Computed values

inverse perovskite Ba3PbO in Pm-3m, r2SCAN structure by LAK + Boltzmann transport with a constant mean free path (remark: the same calculation in r2SCAN missed its lab check; without dispersion, so weakly bound layers or chains may lie too far apart; its Fermi surface is small, so slight doping could change this greatly; it has a gap, or nearly one, in some functional, so may be no metal; the mean Hall coefficient's sign depends on the scattering that is assumed; may not be converged) => single-band carrier concentration at 295 K from the absolute value of the mean RH 0.0153 ×10²² cm⁻³, Hall mobility at 295 K divided by the mean free path in nm 7.72 cm² V⁻¹ s⁻¹
aqueous oxidation of the Si-H bond of Si(OSiH3)3-H (a cluster model of silicon's native oxide) by peracetic acid with HF, 1 mol dm⁻³ preassociated etchant, 3 further water molecules treated explicitly, oxidation in more than one elementary step by PBE0-D3(BJ)/SMD//B3LYP-D4 (remark: this method missed its lab check) => complexation free energy at 25 °C (reactant complex minus separated reactants) 30.7 kJ/mol, free energy of the adduct intermediate relative to the isolated reactants at 25 °C 71.1 kJ/mol, Gibbs energy of the second transition state relative to the separated reactants (H-O forms, Si-H breaks, O-O breaks and 2 H transfers, 25 °C) 96.1 kJ/mol, Gibbs free energy of the product complex relative to the separated reactants at 25 °C -428.5 kJ/mol
gas-phase reaction TaF4(OEt) → TaHF4 + MeCHO by PBE0-D3(BJ) (remark: not checked against measurements) => 298 K reaction enthalpy 231.1 kJ/mol, ΔS(298 K, 1 bar) for the reaction 160 J/(mol K)
hydroxyl-covered monoclinic HfO2(-111) with OH densities of 2.3 nm⁻² (terminal) and 2.3 nm⁻² (bridging), C atom (in C6H18HfN3; bonded to 3 H and N; one of 6 alike) of reacted Hf(NMe2)4 (split into C6H18HfN3 (on Hf and O) and C2H7N (with H from the slab, with no bond to the surface)), 0.76 nm⁻² coverage by r2SCAN+rVV10 (remark: other products may be lower) => C-H bond length (min) 1.09 Å, max. C-H bond distance 1.10 Å, C–N bond length 1.45 Å, height above the topmost non-hydrogen atom of the adsorbate-free surface 4.0 Å
Si(001)-(2×1) surface covered with adsorbed hydrogen, band of the bend of SiH bonded to Ge and two Si (2 modes per cell) at the reacting site after the step H* + H* → H2(g) (with one atom from each of two neighbouring top atoms that aren't dimerised (SiH-H and GeH-H); each site atom also has an outer H), computational cell 2.4 nm² in area by r2SCAN+rVV10 (remark: the product may have lower forms) => harmonic wavenumber of the lowest mode in the band 611 1/cm, highest harmonic frequency in the band 625 1/cm
180° DW on (10-10) in wurtzite-type MgSe, zigzag-type domain wall, IDB* configuration, strained biaxially by +3% transverse to the polar axis by HSE06 on r2SCAN+rVV10 geometries (remark: not checked against measurements) => γDW 52.1 mJ/m², activation energy per unit area for moving the entire domain wall one step 121.7 mJ/m²
aqueous Ge-O scission with HBr as the etching species (Ge(OH)3-OSiH3 cluster for SiGe oxide), associative reaction path, 1 M etchant as a preformed complex, 3 added explicit waters by LC-ωPBE-D3(BJ)/SMD//B3LYP-D4 (remark: this method missed its lab check) => complexation free energy at 25 °C (reactant complex minus separated reactants) 18.1 kJ/mol, free energy of the adduct intermediate relative to the isolated reactants at 25 °C 46.8 kJ/mol, free energy of the second transition state (Ge–O bond breaking) relative to the isolated reactants at 25 °C 50.9 kJ/mol, Gibbs free energy of the product complex relative to the separated reactants at 25 °C 26.8 kJ/mol
the reaction AlHCl* → AlCl* + H* on Rh(111) by harmonic transition-state theory on r2SCAN+rVV10//rev-vdW-DF2 (remark: the same calculation in rev-vdW-DF2 missed its lab check on barriers; the slab's lower magnetic state isn't used) => 300 °C reverse rate constant per site at unit coverages, log10(k/s⁻¹) 12.8
an isolated pair of neutral Pd and I atoms, lowest electronic state found, spin-unrestricted by scalar-relativistic LDA (remark: unlike r2SCAN's) => net unpaired electron count at an internuclear distance of 0.4 Å 1
clean Si(001)-2×1 with one C atom just underneath the site, reaction GeH4(g) → GeH3* + H* (dissociative adsorption) at the two atoms of one dimer (bare Si and bare Si), slab model with a 2.36 nm² lateral cell by rev-vdW-DF2//r2SCAN+rVV10 (remark: not checked against measurements) => adsorption energy before reaction (negative if bound) -0.39 eV, product energy referenced to the separated reactants -2.33 eV
hydroxylated rutile SnO2(110), with 4.7 terminal OH and 4.7 bridging OH per nm², reaction O-H* + O-InMe2* → (O)2InMe* + CH4 (later ligand exchange; following O-H* + InMe3 → O-InMe2* + CH4; the grafted In is bonded to one O and one OH of the surface), 1.29 nm² cell by HSE06-D3(BJ)//r2SCAN+rVV10 (remark: not checked against measurements; sensitive to the slab's thickness) => reaction energy with products at infinite separation -0.20 eV, ΔEr to the adsorbed product state, prior to desorption -0.42 eV, ΔE_des of the gaseous product 0.22 eV
NH3 on bare beta-Mo2N(001), undissociated, 0.69 molecules/nm² by r2SCAN+rVV10 (remark: the surface is metastable, as it has a lower form) => shortest N_ads–Mo_surf bond distance 2.27 Å, largest-magnitude change in N-H bond length on adsorption (signed) 0.003 Å
O-covered Mo(110) (0.50 ML, threefold sites, 2×1), Si atom (in ClH2Si; bonded to 2 H and Cl, and to O of the surface) of reacted SiH2Cl2 (split into ClH2Si (on O) and Cl (on Mo)), 0.89 nm⁻² coverage by r2SCAN ΔSCF on r2SCAN+rVV10 geometries (remark: its lab check passed, but had no case like this; other products may be lower) => Si 2p3/2 binding energy (referenced to the Fermi level, calibrated to one measured line) 102.20 eV
WSe2 (2H polytype, P63/mmc) containing 5.0×10²⁰ Nb atoms per cm³ on 3.12% of its W lattice sites, bulk layered solid, periodic dopant array in the neutral charge state, lattice constrained to that of the undoped solid (r2SCAN+rVV10) by r2SCAN+rVV10 (remark: not checked against measurements; rough, as the carriers share unlike valleys) => mean linear eigenstrain of the cell -0.017 %, strain along the c axis if the cell were allowed to relax -0.513 %, in-plane lattice strain (⊥ c) on relaxing the cell 0.231 %, ratio of linear lattice strain to dopant concentration, ε/N -0.33 Å^3, theoretical strain-induced band-gap shift (dopant lattice strain only) -0.027 eV
the aqueous equilibrium [Al(H2O)6]³⁺ + NCS⁻ ⇌ [Al(NCS)(H2O)5]²⁺ + H2O, ligand, in any protonation state: thiocyanate by DLPNO-CCSD(T)/CBS//B3LYP-D4 plus ωB97M-V/SMD solvation with no outer waters (remark: the same calculation in ωB97M-V/SMD missed its lab check; the method's mean absolute error on like measurements is 9.5 log units) => binding constant expressed as log10 K at 25 °C 6.6
gas-phase reaction between ZrCl4 and SiCl3 yielding ZrCl3 and SiCl4 by abstraction by transition-state theory with Eckart tunneling on ωB97M-V//ωB97X-D3(BJ) (remark: not checked against measurements) => log10 of the high-pressure-limit rate constant (cm³ molecule⁻¹ s⁻¹) at 100 °C -18.2, log10 of the high-pressure-limit rate constant (cm³ molecule⁻¹ s⁻¹) at 200 °C -17.5, log10 of the high-pressure-limit rate constant (cm³ molecule⁻¹ s⁻¹) at 300 °C -17.0, log10 of the high-pressure-limit rate constant (cm³ molecule⁻¹ s⁻¹) at 400 °C -16.7
(0001) face of ruthenium with 25% of its hcp hollows filled by oxygen in a 2×2 superstructure, Cl atom (bonded to 3 Ru of the surface) of the adsorbed product of the step HfCl4 → HfCl3* + Cl*, 0.99 nm⁻² coverage by r2SCAN ΔSCF on r2SCAN+rVV10 geometries (remark: its lab check passed, but had no case like this; the product may have lower forms) => Cl 2p3/2 binding energy (referenced to the Fermi level, calibrated to one measured line) 198.47 eV
gaseous Ga(OCH3)3 by RPBE//r2SCAN+rVV10 (remark: only r2SCAN+rVV10 has a lab check's verdict) => dimerization energy per dimer, negative if bound -1.21 eV
Sc substituting for Hf at the 180° domain wall on (010) in ferroelectric orthorhombic (Pca2_1) Hf0.5Zr0.5O2, tetragonal pattern unchanged across the wall, polar layers unshifted, cations ordered in alternating planes ⊥ c, charge q = -1, defect position (0, 0, 0) in nonpolar parent-cell coordinates, wall area 53 Å²/defect, non-crossing wall motion (each O stays in its own cation tetrahedron) by PBEsol on r2SCAN+rVV10 geometries (remark: not checked against measurements) => intrinsic domain-wall motion barrier (no defect) for the same wall area 0.127 eV
CoCl2 surface species on a CoSi2(111) slab with silicon termination by RPBE//rev-vdW-DF2 (remark: the same calculation in rev-vdW-DF2 missed its lab check) => chemisorption or physisorption energy (negative if bound) -2.37 eV, energy of formation from Co(s), HCl(g) and H2(g) -1.44 eV
acetone adsorbed on W(110), with half a layer of O in threefold hollows (2×1), coverage 0.88 per nm², intact by r2SCAN+rVV10 (remark: not checked against measurements) => E_slab+ads − E_slab − E_ads,free -1.25 eV
(0001) surface of β-Si3N4 terminated by NH2 (6.0 nm⁻²) and NH (6.0 nm⁻²), etch step (*N)SnF3 + HF(g) → *NH + SnF4(g) (HF breaking the last Sn-N back bond; once the site has reacted with 2 HF; Sn in place of the reacting Si atom; the site also has a dative bond to *NH; the site also has a dative bond to *NH2), simulation box with 1.50 nm² in-plane area by rev-vdW-DF2//r2SCAN+rVV10 (remark: not checked against measurements) => reactant adsorption energy (negative if bound) -0.70 eV, ΣE(isolated products) − ΣE(isolated reactants) 1.14 eV, ΔE on going from isolated reactants to isolated products at the preferred site among those tested 1.01 eV, E(adsorbed products) − E(separated reactants) -1.22 eV, E_des of the gaseous product 2.36 eV
amorphous In-Ga-Zn oxide (In:Ga:Zn = 4:2:3), In atom (bonded to 5 O; 3.76 Å from the defect) at an O vacancy (charge +2; the missing O was bonded to 1 Ga and 2 Zn; nearest metals Zn at 2.0 Å, Ga at 2.1 Å, Zn at 2.3 Å, In at 3.5 Å and Ga at 3.6 Å) by r²SCAN (remark: not checked against measurements; a learned potential made the glass; without the cell's charged background, about 0.2 eV higher per unit of positive charge; with the core hole its sign may differ) => initial-state In 1s binding energy relative to the average for indium in the defect-free film 0.32 eV, In 1s binding energy shift in the initial-state approximation, relative to the same atom without the defect 0.39 eV
a-Ga2O3, Ga atom (with a share of the trapped electrons; neighbours O at 1.92, 1.97, 2.00 and 2.10 Å; nearest metal Ga at 2.43 Å; 5.37 Å from the defect) at interstitial H (charge -1; as a hydroxyl; nearest metals Ga at 2.4 Å, Ga at 2.4 Å, Ga at 2.5 Å, Ga at 2.8 Å and Ga at 3.2 Å) by HSE06 on r2SCAN geometries (remark: such values missed their lab check; a learned potential made the glass; metals trap two of the electrons, and in HSE06 such forms are almost never as stable as charge +1; includes a lasting rearrangement of the glass; the sign means little, as η is near 1) => gallium-71 quadrupolar coupling C_Q -22.4 MHz, EFG tensor asymmetry 0.95